Calculated properties

## ordered CsAu<sub>3</sub>Se<sub>1.5</sub>S<sub>0.5</sub> (No. 8)
optPBE-vdW results
volume: 31.8 Å3/atom

## Zr2P2O (C2/m)
vdW-DF-cx results
computed VBM–CBM gap: 0.00 eV

## GaInZnTe<sub>2</sub>Se<sub>2</sub> (No. 5)
PBE0 results
K<sub>0</sub>: 34 GPa

## CsKAg2ZrS4 (P2), -1.2% biaxial strain in the (010) plane
PET-OMat-S (machine-learned potential) results
elastic strain energy: 1.292 meV per atom
mean in-plane stress σ<sub>∥</sub> (positive = tensile): -0.610 GPa

## orthorhombic SnWO<sub>4</sub>, +0.5% biaxial strain in the (001) plane
r2SCAN meta-GGA results
remark: doubtful: two programs disagree under PBEsol
computed minimum direct energy gap: 1.608 eV
experiment: unstrained SnWO4 (β, P213): optical gap = 2.91 eV (powder, microcubes)

## AgPd<sub>2</sub>W (No. 123), -0.75% biaxial strain in the (001) plane
r2SCAN meta-GGA results
min. optical phonon freq. at Γ (imag. as negative): 86.57 cm^-1

## Ni<sub>2</sub>W (No. 71), -1% biaxial strain in the (001) plane
r2SCAN meta-GGA results
cell length a: 2.606 Å
b-axis lattice constant: 3.570 Å
lattice parameter c: 7.710 Å
ρ<sub>calc</sub>: 13.94 g/cm^3
average nearest-neighbour interatomic distance: 2.538 Å
smallest first-neighbour distance of nickel: 2.534 Å

## InCoPdSc (No. 216)
GAM results
Debye temperature from elastic wave velocities: 357.6 K

## SnHf<sub>3</sub>Se<sub>6</sub>Te<sub>2</sub> (No. 10)
r2SCAN+D3(BJ) results
volume: 27.6 Å3/atom

## Cs<sub>2</sub>SICl<sub>3</sub>Br<sub>2</sub> (No. 42)
GGA-PBEsol results
computed minimum direct energy gap: 1.544 eV

## PdLa<sub>2</sub>Mg<sub>2</sub> (No. 139), +3% biaxial strain in the (001) plane
PET-MAD-S 1.6 (machine-learned potential) results
remark: without LO-TO splitting
ω<sub>max</sub>(Γ): 211 cm^-1

## 2H-WSe2 (P63/mmc), +1.5% uniaxial strain along [11-20]
MS-PBEl results
computed minimum direct energy gap: 1.437 eV
experiment: unstrained WSe2 (2H, P63/mmc): smallest direct gap = 1.78 eV (single crystal, 117 K, A exciton series limit, n = 2 to 5, thickness above 200 nm, exciton absorption series)

## ordered Sn<sub>0.5</sub>Ge<sub>0.5</sub>S<sub>0.5</sub>Te<sub>0.5</sub> (No. 160), +0.8% biaxial strain in the (0001) plane
HSE06 hybrid DFT results
remark: doubtful: the k-points may have missed a band edge, or a crossing of bands
computed VBM–CBM gap: 0.38 eV

## Ba8Cu3Au (C2/m)
r2SCAN meta-GGA results
enthalpy of formation: -0.11 eV/atom

## Rb2AgRhH6 (P-3m1)
optB88-vdW results
enthalpy of formation: -0.25 eV/atom

## In2O3 (Pbcn), -3% biaxial strain in the (010) plane
GLLB-SC results
computed VBM–CBM gap: 2.84 eV
experiment: unstrained In2O3 (cubic bixbyite, Ia-3): optical gap = 3.75 eV